Crystal	Space group	System	Functional	Result
CsK2NpCl6	P21/c	237Np Mössbauer spectrum	r2SCAN	isomer shift (IS) at the Np site relative to NpAl2 30 mm/s
monoclinic potassium nickel neptunium selenide KNiNpSe3	P21/m, no. 11	237Np Mössbauer spectroscopy	r2SCAN+rVV10	isomer shift (IS) at the Np site relative to NpAl2 11 mm/s
Na2LaNpO6	P21/c	237Np Mössbauer spectrum	r2SCAN	isomer shift (IS) at the Np site relative to NpAl2 -83 mm/s; quadrupolar coupling constant at the Np nucleus 21.34 mm/s; V_zz at the Np nucleus 10.9 ×10²¹ V/m²; η_Q(Np) 0.36
triclinic strontium chromium neptunium oxide Sr2CrNpO6	P-1, no. 2	237Np Mössbauer spectroscopy	r2SCAN	isomer shift (IS) at the Np site relative to NpAl2 -39 mm/s
trigonal potassium strontium neptunium chloride KSrNpCl6	P-31c, no. 163	237Np Mössbauer spectroscopy	r2SCAN	isomer shift (IS) at the Np site relative to NpAl2 30 mm/s
monoclinic thallium bismuth neptunium sulfide Tl2BiNpS4	P2/m, no. 10	237Np Mössbauer spectroscopy	r2SCAN+rVV10	isomer shift (IS) at the Np site relative to NpAl2 20 mm/s
GdNpSe4	Imm2	237Np Mössbauer spectrum	r2SCAN+rVV10	isomer shift (IS) at the Np site relative to NpAl2 11 mm/s
tetragonal thallium neptunium oxide Tl4NpO5	I4/m, no. 87	237Np Mössbauer spectroscopy	r2SCAN	isomer shift (IS) at the Np site relative to NpAl2 -59 mm/s
orthorhombic rubidium platinum neptunium sulfide RbPtNp2S4	Cmcm, no. 63	237Np Mössbauer spectroscopy	r2SCAN	isomer shift (IS) at the Np site relative to NpAl2 19 mm/s
orthorhombic actinium neptunium fluoride AcNp2F11	Ibam, no. 72	237Np Mössbauer spectroscopy	r2SCAN	isomer shift (IS) at the Np site relative to NpAl2 -6 mm/s
Na4ScNp3S8	R-3m	237Np Mössbauer spectrum	r2SCAN	isomer shift (IS) at the Np site relative to NpAl2 20 mm/s
tetragonal rubidium thallium neptunium fluoride RbTl2NpF8	I-4m2, no. 119	237Np Mössbauer spectroscopy	r2SCAN	isomer shift (IS) at the Np site relative to NpAl2 -33 mm/s
Rb3TlNp2Se6	C2/m	237Np Mössbauer spectrum	r2SCAN+rVV10	isomer shift (IS) at the Np site relative to NpAl2 1 mm/s
monoclinic potassium lanthanum neptunium telluride K2LaNpTe4	P2/m, no. 10	237Np Mössbauer spectroscopy	r2SCAN+rVV10	isomer shift (IS) at the Np site relative to NpAl2 25 mm/s
monoclinic lithium indium neptunium bromide LiIn2NpBr6	P21/c, no. 14	237Np Mössbauer spectroscopy	r2SCAN	isomer shift (IS) at the Np site relative to NpAl2 29 mm/s
monoclinic NpHCl5	C2/c, no. 15	237Np Mössbauer spectroscopy	r2SCAN+rVV10	isomer shift (IS) at the Np site relative to NpAl2 -3 mm/s
Li2AuNpO6	C2/m	237Np Mössbauer spectrum	r2SCAN	isomer shift (IS) at the Np site relative to NpAl2 -79 mm/s
orthorhombic potassium neptunium oxide KNpO3	Pnma, no. 62	237Np Mössbauer spectroscopy	r2SCAN	isomer shift (IS) at the Np site relative to NpAl2 -35 mm/s
tetragonal thallium neptunium oxide Tl2NpO4	I4/mmm, no. 139	237Np Mössbauer spectroscopy	r2SCAN	isomer shift (IS) at the Np site relative to NpAl2 -59 mm/s
NaInNpCl6	P-31c	237Np Mössbauer spectrum	r2SCAN	isomer shift (IS) at the Np site relative to NpAl2 -4 mm/s
monoclinic cesium manganese neptunium selenide Cs2MnNp2Se6	C2/m, no. 12	237Np Mössbauer spectroscopy	r2SCAN+rVV10	isomer shift (IS) at the Np site relative to NpAl2 1 mm/s
Ca2PaNpO8	P2/m	237Np Mössbauer spectrum	r2SCAN	isomer shift (IS) at the Np site relative to NpAl2 -69 mm/s; quadrupolar coupling constant at the Np nucleus -129.65 mm/s; V_zz at the Np nucleus -66.3 ×10²¹ V/m²; η_Q(Np) 0.42
TlFeNpO6	P-31c	237Np Mössbauer spectrum	r2SCAN	isomer shift (IS) at the Np site relative to NpAl2 -61 mm/s
monoclinic sodium neptunium oxide Na5NpO6	C2/m, no. 12	237Np Mössbauer spectroscopy	r2SCAN	isomer shift (IS) at the Np site relative to NpAl2 -82 mm/s; quadrupolar coupling constant at the Np nucleus 25.53 mm/s; V_zz at the Np nucleus 13.1 ×10²¹ V/m²; η_Q(Np) 0.53